r2SCAN gives In2GaAl3Sb6 (P-4m2) (remark: without LO-TO splitting) a highest optical phonon frequency at Γ of 325 cm-1.

optB88-vdW predicts that Hf2TaCu (P4/mmm) has a DOS near EF (about ±0.2 eV) of 1.040 states/eV per atom and a mean Fermi speed of 3.169 10⁵ m/s.